DFT results

NH4At in Imm2, -2% (001) biaxial strain; LDA+SOC; calculated smallest direct gap 1.992 eV
AsOBr in P4/nmm; HSE06+D3(BJ); calculated band gap 2.2 eV
PbFrF3 in R3c; HSE06 hybrid DFT; calculated band gap 4.5 eV
tetragonal diiron boride in I4/mcm, at 8 GPa; r2SCAN meta-GGA; calculated band gap 0.0 eV [measured: Fe2B (I4/mcm) at ambient pressure: band gap 0 eV (a metal, no gap)]
Ca2BaCs2Se4 in C2/m; r2SCAN+D3(BJ); mean electron effective mass 0.32 electron masses
VRuNi in P-6m2; HSE06 hybrid DFT; formation energy -0.1 eV per atom
SnIn3Ba2 in Cm; DFT (PBEsol); shear modulus (Hill average) 17.71 GPa; Young's modulus (Hill average) 45.77 GPa; Poisson's ratio (Hill average) 0.292; longitudinal speed of sound in a polycrystal 3.049 km/s; transverse speed of sound in a polycrystal 1.653 km/s; elastic Debye temperature 173.9 K
GaIn3P3Sb in Pm; r2SCAN+SOC; volume 26 Å³ per atom
RbAsH2 in Imm2; r2SCAN meta-GGA; mean electron effective mass 0.32 electron masses
AlInCaTe4 in P4/nbm; MACE-MPA-0 (machine-learned potential); volume 34 Å³ per atom
BaMgOPo in P63mc; r2SCAN+rVV10; mean electron effective mass 0.20 electron masses
PtRh3Mo4 in Cmm2; r2SCAN+SOC; formation energy -0.3 eV per atom
W2Pd2TiHf in Imm2; HSE06 hybrid DFT; calculated band gap 0.0 eV
Al3NiPtCo in P4mm; MACE-MPA-0 (machine-learned potential); lowest optical phonon at the zone centre (negative if imaginary) 78.81 cm⁻¹
SrCaO2 in I41/amd, -3% uniaxial strain along [110]; DFT (PBEsol); static dielectric constant 21
ScGaAl2N4 in Pmm2; r2SCAN meta-GGA; lattice constant a 3.195 Å; lattice constant b 6.405 Å; lattice constant c 4.535 Å; density 4.020 g/cm³; mean distance to the nearest neighbour 1.933 Å; shortest distance from Al to its first shell of neighbours 1.908 Å
BiNi4In4Sb3 in P-43m; r2SCAN meta-GGA; lattice constant a 6.262 Å; density 8.578 g/cm³; mean distance to the nearest neighbour 2.689 Å
AlCr6Si in P4/mmm; PET-OMat-S (machine-learned potential); shear modulus (Hill average) 107.7 GPa; Young's modulus (Hill average) 261.0 GPa; elastic constant C11 299.8 GPa; elastic constant C12 56.68 GPa; elastic constant C13 88.21 GPa; elastic constant C33 296.1 GPa
KTlSe3 in Cmc21; DFT (PBEsol); shear modulus (Hill average) 9.71 GPa; Young's modulus (Hill average) 25.57 GPa; Poisson's ratio (Hill average) 0.317; longitudinal speed of sound in a polycrystal 2.527 km/s; transverse speed of sound in a polycrystal 1.309 km/s; elastic Debye temperature 143.4 K
SnSiGe3O9 in C2; r2SCAN meta-GGA (remark: doubtful: the cell and its end members may not have kept one structure); energy of mixing from SnGe4O9 and SnSi4O9 in the C2 structure 30.83 meV/atom
Zn2SiGeSe6 in R3, ε_[0001] = +0.75%, uniaxial; HSE06+D3(BJ); volume 21 Å³ per atom
RuLaNAs in P4/nmm; BEEF-vdW; formation energy -0.8 eV per atom
Al4O4I3Br in Cm; BEEF-vdW; formation energy -1.9 eV per atom
WLu2Y4O12 in P-1; r2SCAN meta-GGA; formation energy -3.6 eV per atom